Formula	Space group	Case	Functional	Result
ThNaCsO3	P2_1/m, no. 11	-	r2SCAN	electron band mass 0.59 m_e
AmO2	Fm-3m, no. 225	-	r2SCAN	ε″ (interband, 0.5 eV) 20; ε″ (interband, 0.75 eV) 6.3; ε″ (interband, 1 eV) 1.2; ε″ (interband, 1.25 eV) 3.7; ε″ (interband, 1.5 eV) 4.8; ε″ (interband, 2 eV) 1.4
Eu2OCl3	C2/m, no. 12	151Eu Mössbauer spectrum	r2SCAN	average isomer shift relative to EuF3 -5.9 mm/s
LiOH·H2O	C2/m, no. 12	-	r²SCAN+rVV10	energy separation ΔE to the next valence band 0.12 eV
ZnMn3C2	P6_3/mmc, no. 194	-	r2SCAN	absorption cross section per unit volume of a small sphere in water from 400 to 700 nm 15 μm²/μm³; absorption cross section per unit volume of a small sphere in water from 700 to 1350 nm 4.3 μm²/μm³
SnInNi	F-43m, no. 216	-	r2SCAN	V/N 19.6 Å3/atom
ZrTaAl2	Pnma	-	r2SCAN	ε″ (interband, 3 eV) 17; ε″ (interband, 5 eV) 11
AuPt2RhBa6	R3, no. 146	-	r2SCAN	d(log moment)/d(log volume) -2.32; bulk modulus 25.8 GPa
Sn5NaBr12	C2/m, no. 12	-	r²SCAN+rVV10	total spin magnetic moment with spin-orbit coupling 0.97 μB per formula unit
Fe8La4Ca3Ba9O30	P1, no. 1	-	r²SCAN+U	valence band effective density of states Nv at 300 K 1.1e+20 per cm³; ΔE to next VB (same spin) 0.04 eV; energy distance to the opposite-spin VBM 0.12 eV
InS	R-3m	-	r²SCAN+rVV10 shifted to the HSE06 gap	refractive index perpendicular to the c axis at 589 nm 2.68; refractive index along the c axis at 589 nm 2.92
C8H17Cl4N3O4Sn	Ima2, no. 46	-	r²SCAN+rVV10	nearest-neighbour N–H distance 1.03 angstrom; nearest-neighbour H–C distance 1.09 angstrom; nearest-neighbour C–O distance 1.22 angstrom; nearest-neighbour H–Cl distance 2.05 angstrom; nearest-neighbour Sn–O distance 2.11 angstrom; nearest-neighbour Sn–Cl distance 2.38 angstrom